monoclinic Bi$_{3}$GaNb$_{12}$O$_{36}$ (space group Cm) was studied in r2SCANh, where its V/N equals 12.8 Å³ per atom. Within r2SCANh, monoclinic SrZn$_{15}$Si$_{16}$As$_{16}$P$_{16}$ (space group C2) is found to have a V/N of 20.4 Å³ per atom.